Computed values

Ta-substituted SnO2 (P42/mnm, 2.08% of the Sn sublattice, dopant concentration 5.7×10²⁰ cm⁻³), periodic array of neutral dopants, at the undoped r2SCAN lattice, no spin-orbit coupling / LAK on r2SCAN geometries (remark: not checked against measurements) / impurity scattering potential for electrons (rms matrix element times cell volume) at q = 0.57 Å⁻¹ and 1.07 eV from the conduction band edge: 44 eV Å³
Mn adatom on a free-standing 1T-HfS2 monolayer containing a single top-layer S vacancy, where it lands from above / r2SCAN+rVV10 (remark: the spin state depends on the k-mesh) / local magnetic moment on the Mn atom from Hirshfeld partitioning: 4.33 μ_B / total spin magnetic moment: 3 μ_B
reaction Ti(CH3CH(CH3)O)* → Ti* + CH3CH(CH3)O* on Si-terminated C54-TiSi2(111) / r2SCAN+rVV10//rev-vdW-DF2 (remark: this method puts whole depositions too far uphill) / ΔE_r (each adsorbed species calculated separately): 0.85 eV
P-doped amorphous SiO2 (PSG) with eight Si atoms for every P atom (simulation cell Si32P4O74), one Ne atom / transition-state theory on r2SCAN on r2SCAN+rVV10 geometries (remark: not checked against measurements; the glass is a bond-switching model; uncertain by an order of magnitude or more; a real film may be far more permeable; in some cells the top is approximate, as no saddle converged) / log10 of the permeability coefficient in mol/(m·s·Pa) at infinite dilution and 25 °C, median over 5 simulation cells: -20.5 / log10 of the permeability coefficient in mol/(m·s·Pa) at infinite dilution and 200 °C, median over 5 simulation cells: -18.0 / log10 of the permeability coefficient in mol/(m·s·Pa) at infinite dilution and 400 °C, median over 5 simulation cells: -16.8 / log10 of the permeability coefficient in mol/(m·s·Pa) at infinite dilution and 900 °C, median over 5 simulation cells: -15.4